Crystal, Symmetry, Case, Theory, Result
PuSrKF6, "P-31c, no. 163", K 2p3/2 XPS peak, HSE, binding energy from the valence band top 291.88 eV
δ-Al3Ni2, "P-3m1, no. 164", -, r²SCAN, resistivity rise at 300 K 0.41 % per K; resistivity at 77 K 0.39 μΩ cm; resistivity of 8nm wire along best of three axes at 300 K 18 μΩ cm; current weighted mean free path at 300 K 31 nm; Drude lifetime at 300 K 34 fs; electronic thermal conductivity by Wiedemann Franz at 300 K 150 W/(m K)
Sn3Mg5K2, "I4/mmm, no. 139", holes, HSE06+SOC, Seebeck coefficient at 300 K (doping 1e+18 per cm³) 18 μV/K; Seebeck coefficient at 300 K (doping 1e+19 per cm³) 20 μV/K; Seebeck coefficient at 300 K (doping 1e+20 per cm³) 38 μV/K; Seebeck coefficient at 300 K (doping 1e+21 per cm³) 17 μV/K
Sn2TiCuSe5, "Cmc21, no. 36", -, r2SCAN+rVV10, states at Fermi level with spin-orbit coupling 0.21 per eV per atom
Mg2GaPN4, Pmn21, -, r²SCAN, formation energy -0.97 eV per atom
V2O3F, Imma, -, r2SCAN+U, nearest neighbours (V–O) 1.76 Å; nearest neighbours (V–F) 2.02 Å
PdZnF6, "R-3, no. 148", -, HSE, electronic permittivity 3.05; refractive index 1.75; birefringence 0.041; reflectance below the gap 0.074; electronic polarisability 9.38 Å³ per formula unit
La2Cu2O2SeS, P4mm, -, HSE, electronic permittivity 6.23; refractive index 2.50; birefringence 0.171; reflectance below the gap 0.183; electronic polarisability 21.3 Å³ per formula unit
KAlB4H16, "Fddd, no. 70", -, r²SCAN, strongest infrared line 2507 cm-1; strongest infrared line's intensity 574 km/mol; total infrared intensity 5684 km/mol; highest polar longitudinal frequency 2581 cm-1
tetragonal Na3SbS4, -, -, r²SCAN, strongest Raman line 363 cm-1; strongest Raman line percent of area 58; strongest Raman line efficiency 2100 ×10⁻⁹ per cm per sr; total Raman efficiency 3700 ×10⁻⁹ per cm per sr; mean electronic permittivity 4.28
C2H10N2Nd2O16S4, P-1, -, r2SCAN+rVV10 and r2SCAN, strongest infrared line 3198 cm-1; strongest infrared line's intensity 2376 km/mol; total infrared intensity 21752 km/mol; highest polar longitudinal frequency 3366 cm-1
AlYSe3, "Ama2, no. 40", -, r²SCAN, powder d 7.01 pm/V; largest d with pump and harmonic polarised alike 12.9 pm/V; Miller ratio 0.093 pm/V